{"compound": "LaTcSiN", "space_group": "P4/nmm, No. 129", "method": "r2SCAN", "perceptual lightness L*": 70, "a* (CIELAB colour)": 2, "CIELAB b* (+ yellow, − blue)": -4, "chroma in the CIE L*a*b* colour space": 4}